According to r2SCAN+D3(BJ), trigonal Sn2SSe3 [P-3m1, #164] has a reciprocal of the direction-averaged inverse hole effective mass of 0.583 m₀. According to PBE, tetragonal InGa2Bi3 [I-4m2, #119] ((001)-plane biaxial strain: +3%) has a density of states N(E) averaged over approximately EF ± 0.2 eV of 0.154 states/eV per atom, an elastic strain energy of 8.455 meV per atom and an average of the two in-plane principal stresses (tension taken as positive) of 1.211 GPa. According to r²SCAN, monoclinic TaMo3S5Se3 [Pm, #6] (uniaxial strain ε = +1.5% along [001]) has a density of states N(E) averaged over approximately EF ± 0.4 eV of 0.217 states/eV per atom. At the r2SCAN+D3(BJ) level, trigonal Zr2Se3Te [P3m1, #156] (remark: doubtful) shows a c of 13.31 Å. According to PET-MAD-S 1.6 (machine-learned potential), BaGa2H2 [P-3m1] (+1.5% uniaxial strain along [0001]) has an elastic strain energy of 0.753 meV per atom and a tension-positive uniaxial stress of 0.908 GPa. At the PBEsol level, trigonal RuNi2Si6 [P-3m1, #164] shows a formation enthalpy of -0.44 eV per atom. According to PBE, tetragonal In5Ga3N8 [P-4, #81] ((001)-plane biaxial strain: +1%) has a strain component in the direction normal to (001) of -1.232 %. At the LDA level, 1T-platinum diselenide [P-3m1, #164] (remark: doubtful) shows a density of states N(E) averaged over approximately EF ± 0.2 eV of 0.250 states/eV per atom and an avg. Fermi velocity vF of 4.019 10⁵ m/s.